First-principles data

We ran r²SCAN+rVV10 on rescaled rev-vdW-DF2 geometries on the Zn_Nb defect 4.6 Å below the Nb(110) surface (remark: the same calculation in rev-vdW-DF2 missed its lab check on pure metals) and found that its substitution energy (Zn taken from solid Zn, Nb returned to solid Nb) is -0.05 eV.

We ran r²SCAN with spin–orbit coupling on Lu3Ni8Al (P63/mmc) (r2SCAN structure) and found that its ballistic conductance per area (across the (0001) plane) is 0.454 ×10¹⁵ S/m², its ballistic conductance per area (across the (10-10) plane) is 0.308 ×10¹⁵ S/m², its ballistic conductance per area (across the (11-20) plane) is 0.314 ×10¹⁵ S/m² and its ballistic conductance per area (across the (10-11) plane) is 0.335 ×10¹⁵ S/m².

We ran PBE0-D3(BJ)//ωB97X-D3(BJ) on the gas-phase DEA reaction GaH2(AsH3) + e⁻ → GaH(AsH3)⁻ + H (remark: not checked against measurements) and found that its thermochemical threshold energy at 0 K is 1.51 eV.

We ran LDA on r²SCAN geometries on the coherent twin boundary on (10-12) in Sc (P6_3/mmc) (remark: not checked against measurements) and found that its fault energy is 169 mJ/m².

We ran r²SCAN-D4/SMD//B3LYP-D4 with no outer waters and a literature proton hydration energy on the aqueous half-reaction [Cu(C2H3N3)(H2O)5]²⁺ + e⁻ ⇌ [Cu(C2H3N3)(H2O)2]⁺ + 3 H2O (ligand, in any protonation state: 1,2,4-triazole) (remark: the same calculation in ωB97M-V/SMD missed its lab check; the method's mean absolute error on like measurements is 0.26 V) and found that its standard reduction potential vs SHE is 0.46 V.

When the gas-phase dissociative ionization e⁻ + InH2(SiMe3) → InH2 + SiMe3⁺ + 2 e⁻ is calculated with ωB97M-V//ωB97X-D3(BJ) (remark: not checked against measurements), the thermochemical threshold energy at 0 K is 8.78 eV.

When one Hf atom on free-standing monolayer h-BN with a six-atom hole (one ring) is calculated with r²SCAN+rVV10 (remark: this method missed its lab check), the binding energy (at its deepest site, against the free atom, positive if bound) is 8.46 eV, the energy relative to bulk Hf (at its deepest site) is -1.77 eV and the energy relative to an adatom on the pristine sheet (at its deepest site) is -7.59 eV.

We ran r²SCAN+rVV10 on hydroxylated rutile SnO2(110) with 4.7 terminal OH and 4.7 bridging OH per nm², with HfCl4 adsorbed (molecular adsorption, coverage 0.78 nm⁻²) and found that its net Bader charge on the adsorbate is -0.05 e and its vacuum level shift on adsorption is 1.30 eV.

We ran r²SCAN+rVV10 on a free-standing (110) film of 4 cation layers cut from rutile (P42/mnm) GeO2 (at -2% biaxial strain, bare) (remark: not checked against measurements; the k-mesh can miss a band edge) and found that its electron affinity (from the bulk band edge, mean of both faces) is 5.78 eV.

When Hf0.5Zr0.5O2 (polar orthorhombic, Pca2_1) co-doped with Y on 6.25% and Ce on 3.12% of cation sites, with charge-compensating vacancies on 1.56% of the O sublattice (σ = 0, Zr15Hf14Y2CeO63 SQS (one configuration), monodomain, direction 1 = longest axis, direction 3 = +P defined from the fluorite structure) is calculated with LDA (remark: not checked against measurements), the elastic constant C11 is 388 GPa, the elastic constant C22 is 388 GPa, the elastic constant C33 is 381 GPa, the elastic constant C23 is 134 GPa, the elastic constant C13 is 136 GPa and the elastic constant C12 is 164 GPa.

We ran RPBE//rev-vdW-DF2 on the elementary reaction Hf(N(CH3)2)4(ad) → Hf(N(CH3)2)3(ad) + N(CH3)2(ad) on HfN(100) (Hf/N-terminated) (remark: this method puts whole depositions too far uphill; the program warned about an electronic state) and found that its reaction energy (each species adsorbed separately) is -0.70 eV.

We ran rev-vdW-DF2 on r²SCAN+rVV10 geometries on single-atom Sb on a free-standing graphene monolayer with a 4-atom vacancy (central C + 3 first neighbours) (remark: the same calculation in r2SCAN+rVV10 missed its lab check) and found that its binding energy (at its deepest site, against the free atom, positive if bound) is 2.30 eV, its energy relative to the free atom (at the transition state for passing through) is -0.25 eV, its energy relative to an adatom on the pristine sheet (at its deepest site) is -2.12 eV and its energy relative to an adatom on the pristine sheet (at the transition state for passing through) is -0.07 eV.

When polar orthorhombic (Pca21) ZrO2 with Nb on 6.25% of the cation sites and N on 3.12% of the anion sites (stress-free, one quasi-random Zr30Nb2O62N2 cell) is calculated with PBEsol (remark: not checked against measurements), the lattice constant a is 5.254 Å, the lattice constant b is 5.039 Å and the lattice constant c is 5.067 Å.

When the reaction N-H* + RuO4 → N-RuO3(OH)* on β-Si3N4(0001) surface terminated with 6.0 Si-H and 6.0 NH groups per nm² (1.50 nm² supercell, gas pressure 10 Pa) is calculated with transition-state theory on rev-vdW-DF2//r²SCAN+rVV10 (remark: this method missed its lab check on sticking probabilities; an electron probably moves on adsorption; with estimated vibrations), the log10 of the rate constant of the reaction from the adsorbed state in s⁻¹ (250 °C) is -3.9.

We ran HSE06 (relaxed in HSE06) on V_O in amorphous In-Zn-O (In:Zn = 2:1 at. ratio) (N = 168 atoms, sample 1, EF − E_CBM = 0, with respect to ½O2) (remark: a learned potential made the glass; not checked against measurements) and found that its formation energy at the most stable site (charge +2) is 1.39 eV and its formation energy at the most stable site (charge 0) is 2.10 eV.

We ran RPBE on Ni on Si's site paired with one Si vacancy in NiSi (Pnma) (remark: the same calculation in r2SCAN missed its lab check on diffusion in compounds; its lowest form is Ni vacancy plus 2 × Ni on Si's site; a lower path may exist) and found that its migration barrier counted from the lowest metastable state on its path (along c) is 1.34 eV and its saddle-point energy relative to the unreconstructed defect (along c) is 1.41 eV.

When InGaZnO4 (R3m) with Ge on 25% of the In sites (3.1×10²¹ cm⁻³) (crystal with Ga and Zn in separate layers, periodic array of neutral dopants, at the undoped r2SCAN lattice, no spin-orbit coupling) is calculated with HSE06 on r²SCAN geometries (remark: not checked against measurements), the shift of the valence band edge on doping (aligned at the host's cores) is 0.046 eV, the spectral weight kept by the valence band edge is 97 %, the share of the valence band edge on Ge is 0.0 %, the shift of the conduction band edge on doping (aligned at the host's cores) is -0.599 eV, the spectral weight kept by the conduction band edge is 92 % and the share of the conduction band edge on Ge is 9.0 %.

We ran rev-vdW-DF2//r²SCAN+rVV10 on the reaction C2H5S* → C2H5* + S* at a full inhibitor layer of diethyl sulfide (bound by Et2S → C2H5S* + C2H5*; 2.7 per nm²) on bare (110) face of tungsten (in-plane cell area 1.48 nm²) (remark: r2SCAN+rVV10 missed its lab check on layers' densities and losses) and found that its activation barrier is 0.25 eV.

We ran ωB97M-V without VV10//ωB97X-D3(BJ) on gaseous GaMe2(dmp) (name: (3-dimethylaminopropyl)dimethylgallium) and found that its dipole moment is 3.70 D.

When the reaction AlH2(N(CH3)2)* → AlH2* + N(CH3)2* on Al-terminated θ-CuAl2(001) is calculated with r²SCAN+rVV10//rev-vdW-DF2 (remark: the same calculation in rev-vdW-DF2 missed its lab check), the activation barrier from the adsorbed reactant is 1.11 eV and the energy of the transition state relative to the gas-phase reactant is -1.46 eV.

We ran transition-state theory on rev-vdW-DF2//r²SCAN+rVV10 on the reaction O-H* + MoCl5 → O-MoCl4* + HCl at a full inhibitor layer of acetylacetone (enol) (bound by Hacac + OH* → C5H7O2* + H2O; 3.6 per nm²) on a-Al2O3 with a surface OH coverage of 7.2 per nm² (1.11 nm² supercell, gas pressure 10 Pa) (remark: not checked against measurements; a surface atom is drawn up, over an unknown barrier; an unconfirmed saddle; one patch of a glass that a learned potential made; the slab has a lower form; with estimated vibrations) and found that its log10 of the reverse rate constant in s⁻¹ (400 °C) is 2.6 and its log10 of the reaction probability per collision (400 °C) is -15.4.

When gaseous TaCl4I (name: tetrachloroiodotantalum) is calculated with r²SCAN-D4//ωB97X-D3(BJ) (remark: not checked against measurements), the vertical ionization energy is 9.64 eV, the adiabatic ionization energy is 9.04 eV and the adiabatic electron affinity is 2.52 eV.

When La2Ni5C3 (P4/mbm) (structure optimized with r2SCAN) is calculated with PBEsol + Boltzmann transport with a constant relaxation time (remark: the same calculation in r2SCAN missed its lab check on Hall coefficients for a constant mean free path), the ordinary weak-field Hall coefficient at 295 K (negative if electron-like) (field along a) is 51.2 ×10⁻¹⁰ m³/C, the ordinary weak-field Hall coefficient at 295 K (negative if electron-like) (field along c) is 64.1 ×10⁻¹⁰ m³/C and the ordinary weak-field Hall coefficient at 295 K (negative if electron-like) (averaged over directions) is 55.5 ×10⁻¹⁰ m³/C.

We ran r²SCAN+rVV10 on a shorted capacitor of tetragonal (P4mm) KNbO3 (001) between TiC(001) electrodes (16 cation planes thick, ending in NbO2 below and KO above, rock-salt TiC strained to fit the film, abrupt single-domain model, at the top electrode) (remark: this method missed its lab check; the electrode is strained by up to 8.1%; sensitive to the k-mesh; carriers spilled into the film in r2SCAN+rVV10, so barriers and fields reflect a pinned band edge, not the interface; includes any change in the interface's bonding) and found that its change in the electron barrier on polarization switching (pointing away from the electrode minus toward it) is 0.71 eV, its change in the electron barrier on polarization switching (pointing away from the electrode minus toward it, scaled to a thick film) is 1.30 eV and its effective screening length is 0.152 Å.